Simulation summary

We ran PBEsol on a (100) slab of PRh3Y (I4mm, no. 107) (d_slab = 5.9 Å) and found that its calculated energy band gap is 0.00 eV.
We ran HSE06+D3 on a sheet of ZrBrCl (P21/m) (1 layer) and found that its calculated energy band gap is 1.11 eV.
When a (110) slab of FrI3Zn (Cmc2_1, no. 36) (d_slab = 14.5 Å) is calculated with r²SCAN, the calculated energy band gap is 3.75 eV.
We ran WC on Br4CaLi2 (C2/m, no. 12) and found that its calculated energy band gap is 4.58 eV.
When Fe2MnNi2Pt (P4mm, no. 99) is calculated with HSE06 (remark: not the ground state), the calculated energy band gap is 0.00 eV.
We ran PBEsol on a (110) slab of CuTiZr2 (P4/mmm, no. 123) (d_slab = 8.7 Å) and found that its calculated energy band gap is 0.00 eV.
We ran HSE06 on a (100) slab of NiSn2 (Pnma, no. 62) (d_slab = 10.1 Å) and found that its calculated energy band gap is 0.00 eV.
When AsTa3 (I-4, no. 82) is calculated with PBEsol, the calculated energy band gap is 0.00 eV.
When a (100) slab of ordered PbSnS1.5Te0.5 (P-1, no. 2) (d_slab = 13.8 Å) is calculated with HSE06 (remark: doubtful: the cells may differ in a second way, such as a distortion that only some of them made, so their differences needn't come from the stated change), the calculated energy band gap is 1.30 eV.
We ran HSE06 on a (0001)-oriented film of Sc3Zr (approx. thickness 8 Å, Lu instead of the outermost Sc) and found that its calculated energy band gap is 0.00 eV.
When Ag2Cu3 (R-3m) is calculated with HSE06, the calculated energy band gap is 0.00 eV.
We ran r²SCAN on a (10-11) slab of Ag2SrTe2 (P-3m1, no. 164) (d_slab = 3.5 Å) and found that its calculated energy band gap is 1.35 eV.
When CrCs4Se4 (I-42m, no. 121) is calculated with r²SCAN, the calculated energy band gap is 1.08 eV.
When the (11-20) surface of TiTaW (P3m1) (11.3 Å film) is calculated with vdW-DF, the calculated energy band gap is 0.00 eV.
We ran r²SCAN on a (100) slab of ordered In0.6Ga0.4P (I-4m2, no. 119) (d_slab = 8.0 Å) and found that its calculated energy band gap is 1.48 eV.
We ran HSE06 on a (10-10) slab of AgAu3Pd3 (P6_3/m, no. 176) (d_slab = 12.9 Å) and found that its calculated energy band gap is 0.00 eV.
When Ba5Cd2Zn4 (Amm2, no. 38) is calculated with HSE06, the calculated energy band gap is 0.00 eV.
We ran PBEsol on a (100) slab of CoFeHfSi2 (I-4m2, no. 119) (d_slab = 7.5 Å) and found that its calculated energy band gap is 0.00 eV.
We ran r²SCAN+SOC on Pd10AgAu (P4/mmm) and found that its calculated energy band gap is 0.00 eV.
When BaO4SnSr (Cmc2_1, no. 36) is calculated with HSE06, the calculated energy band gap is 4.40 eV.
When HfS6SnTi (P1, no. 1) is calculated with HSE06+D3(BJ), the calculated energy band gap is 1.25 eV.
We ran rMS-RPBEl on NpPt (Cmcm, no. 63) and found that its calculated energy band gap is 0.00 eV.
We ran HSE06+D3(BJ) on Hf3S4Se8Ti2Zr (P1, no. 1) (remark: doubtful: the cell may not be fully relaxed) and found that its calculated energy band gap is 0.84 eV.
When the (010) surface of BaAg (Pnma) (7.3 Å film) is calculated with SOGGA, the calculated energy band gap is 0.00 eV.
When CePtBi (F-43m) is calculated with MS1, the calculated energy band gap is 0.00 eV.
When AlBiHRb (P3m1, no. 156) is calculated with PBEsol, the calculated energy band gap is 0.64 eV.
We ran r²SCAN on the (100) surface of Pt2CuGa (I4/mmm) (9.9 Å film) and found that its calculated energy band gap is 0.00 eV.
When the (010) surface of La6PSb5 (C2/m) (13.5 Å film) is calculated with HSE06, the calculated energy band gap is 0.00 eV.
We ran AM05 on a (100) slab of La2O2Pd (I4/mmm, no. 139) (d_slab = 5.9 Å) and found that its calculated energy band gap is 0.00 eV.
We ran PBEsol on Zr4ZnSb (P4/mcc) and found that its calculated energy band gap is 0.00 eV.
We ran HSE06 on a (001) slab of CrMo (Fd-3m, no. 227) (d_slab = 12.0 Å) (remark: doubtful) and found that its calculated energy band gap is 0.00 eV.
When a (311) slab of alpha-polonium (d_slab = 6.0 Å) is calculated with HSE06 (remark: doubtful), the calculated energy band gap is 0.23 eV. In experiments on bulk Po (Pm-3m), the band gap is 0 eV (metallic, no gap).